Computed values

PBEsol predicts that the (101) face of palladium(II) selenide (PdSe) in #131 (9.5 Å film) has a surface energy of 0.6 J/m². PBEsol gives Sr₃Mg₂Cd₂La in #107 a formation energy of -0.2 eV per atom.